Calculated properties

Within r2SCAN on r2SCAN+rVV10 geometries, a surface Cu atom (bonded to H and O, and to Si of the adsorbate; 0.6 Å below the adsorbate-free surface's top heavy atom; one of 2 alike) beside reacted Si2H6 (split into SiH3 (on Cu and O) and SiH3 (on Cu)) on bare Cu$_2$O (111) substrate (adsorbed at a surface density of 0.81 × 10¹⁴ per cm²) (remark: another termination may be more stable; the surface is metastable, as it has a lower form; includes a rearrangement of the slab; other products may be lower) is found to have a Bader atomic charge q(Cu) in the electronic ground state of 0.35 e, a final-state partial charge on Cu from Bader analysis, including the charge of the core hole of 0.91 e and a highest minus lowest initial-state Cu 2p3/2 core-level shift (CLS) among like atoms of 0.06 eV.
A Cu interstitial (Cu$_\text{i}$) in Mo$_3$Si (Pm-3n) was studied in r2SCAN, where its Bader charge on Cu equals -0.87 e, its μ(Cu) equals 0 Bohr magnetons, its trace of the relaxation volume tensor equals 18.3 Å³, its d$_{min}$(Cu-Si) equals 2.05 Å and its d$_{min}$(Cu-Mo) equals 2.25 Å.
A Cu atom (in C5H7CuO2; bonded to O, and to 3 Al of the surface) of the adsorbed product of the step Cu(acac)2 → Cu(acac)* + acac* on bare Al(111) (coverage 0.91 per nm²) was studied in r2SCAN on r2SCAN+rVV10 geometries (remark: the product may have lower forms), where its Bader atomic charge q(Cu) in the electronic ground state equals -0.68 e, its final-state partial charge on Cu from Bader analysis, including the charge of the core hole equals -0.19 e and its number of electrons gained by the adsorbate on core-hole formation from Bader analysis, which overestimates the charge transfer equals 0.56.
A surface Cu atom (bonded to 9 Cu, and to Ru of the adsorbate; level with the adsorbate-free surface's top heavy atom) beside intact adsorbed RuCpEt(CO)2 on adsorbate-free Cu (111) facet (adsorbed at a surface density of 1.14 × 10¹⁴ per cm²) was studied in r2SCAN on r2SCAN+rVV10 geometries, where its Bader atomic charge q(Cu) in the electronic ground state equals 0.00 e and its final-state partial charge on Cu from Bader analysis, including the charge of the core hole equals 0.50 e.